Calculated properties

Q: What does RPBE+D3 give for orthorhombic SnCa2Sr2Ge (space group No. 31) (remark: doubtful: it includes the strain energy of another functional's geometry)?
A: The alloy formation enthalpy from the Pnma parent compounds SrCaSn and SrCaGe is 8.109 meV atom⁻¹.